Computed values

gas-phase ligand exchange Ni(CH2CHCH2)Cp + Zn(C2H5)2 → Ni(C2H5)Cp + Zn(CH2CHCH2)(C2H5) by r2SCAN-D4//ωB97X-D3(BJ) (remark: not checked against measurements; the saddle lies below the separated products) => ΔH‡(298 K) relative to separated reactants on the singlet surface -2.4 kJ mol⁻¹
the gas-phase reaction SnMe3(tBu) → SnHMe3 + Me2C=CH2 by ωB97M(2)//PBE0-D3(BJ) (remark: not checked against measurements) => one-step enthalpic barrier at 298 K 338.6 kJ mol⁻¹
gas-phase reaction ZrCl3(NHEt) → ZrHCl3 + HN=CHMe by ωB97M(2)//PBE0-D3(BJ) (remark: not checked against measurements; the saddle lies below the separated products) => one-step enthalpic barrier at 298 K 164.0 kJ mol⁻¹
vapor-phase conversion of MoO₂Br₂ and SiH₂Cl₂ into MoH(O)₂Br and SiHBrCl₂ by exchange of ligands by PBE0-D3(BJ)//ωB97X-D3(BJ) (remark: not checked against measurements) => ΔH‡(298 K) relative to separated reactants on the singlet surface 93.1 kJ mol⁻¹
gas-phase reaction AlCl2(O2CH) → AlHCl2 + CO2 by ωB97M-V//PBE0-D3(BJ) (remark: not checked against measurements) => one-step enthalpic barrier at 298 K 189.0 kJ mol⁻¹, ΔG^‡ for one step at 298 K, 1 bar 186 kJ mol⁻¹, ΔG^‡ for one step at 500 K, 1 bar 185 kJ mol⁻¹, ΔG^‡ for one step at 700 K, 1 bar 184 kJ mol⁻¹
gas-phase reaction Al(C2H5)Br2 → AlHBr2 + C2H4 by optB88-vdW//PBE0-D3(BJ) (remark: the same calculation in ωB97M-V missed its lab check on main-group barriers) => enthalpy barrier at 298 K for one step 133.9 kJ mol⁻¹
gas-phase reaction AsH2(OH) → AsH + H2O by r2SCAN-D4//PBE0-D3(BJ) (remark: not checked against measurements; the products need a change of spin) => one-step enthalpic barrier at 298 K 205.6 kJ mol⁻¹
Al(CH₂)(CH₃)Cl + HCl abstraction channel of the gas-phase Cl + Al(CH₃)₂Cl reaction by r2SCAN-D4//ωB97X-D3(BJ) (remark: the same calculation in ωB97M-V missed its lab check on activation energies; the saddle lies below the separated products) => H(TS) − H(separated reactants) at 298 K on the doublet (S = 1/2) surface -62.9 kJ mol⁻¹
the gas-phase reaction In(OiPr)3 + H2O → In(OH)(OiPr)2 + iPrOH by CCSD(T)//PBE0-D3(BJ) (remark: not checked against measurements; the saddle lies below the separated products; the reactants first form a complex; the barrier from the reactants' complex may be much higher) => enthalpy of activation, ΔH‡, at T = 298 K for a single step, with separated reactants as the zero of enthalpy -47.6 kJ mol⁻¹
the gas-phase reaction SiMe3Cl + H2O → SiMe2Cl(OH) + CH4 by ωB97M(2)//PBE0-D3(BJ) (remark: not checked against measurements; the barrier from the reactants' complex may be much higher) => enthalpy of activation, ΔH‡, at T = 298 K for a single step, with separated reactants as the zero of enthalpy 189.4 kJ mol⁻¹
the gas-phase protolysis MoOCl3 + HI → MoOCl2I + HCl by PBE0-D3(BJ)//ωB97X-D3(BJ) (remark: the same calculation in ωB97M-V missed its lab check on activation energies; the saddle lies below the separated products) => H(TS) − H(separated reactants) at 298 K on the doublet (S = 1/2) surface -19.1 kJ mol⁻¹
the gas-phase reaction MoOF4 + Si(OH)2(OSiH3)2 → MoO(OSi(OH)(OSiH3)2)F3 + HF, second reactant: a molecular model of a geminal silanol; surface modeled: silica by PBE0-D3(BJ)//ωB97X-D3(BJ) (ωB97X-V for some structures) (remark: not checked against measurements) => ΔH‡(298 K) relative to separated reactants on the singlet surface 3.8 kJ mol⁻¹